Calculated properties

According to PBEsol, harmonic, ZrSnTe (P4/nmm) (element: Te) has a PBEsol rms displacement of Te along one axis at 298 K of 0.075 Å. According to PBEsol, harmonic, CuAlTe2 (I-42d) (element: Te) has a PBEsol rms displacement of Te along one axis at 298 K of 0.105 Å. At the PBEsol, harmonic level, hexagonal HfTe (P$\bar{6}$m2, hexagonal) (element: Te) shows a PBEsol rms displacement of Te along one axis at 298 K of 0.065 Å.